Calculated properties

At the r2SCAN + SOC level, Bi4CdS7 (Cm) shows a SOC-induced valence-band spin splitting of 14 meV, a spin splitting Δ_CB of 71 meV and a linear spin-splitting coefficient of the conduction band of 0.77 eV Å.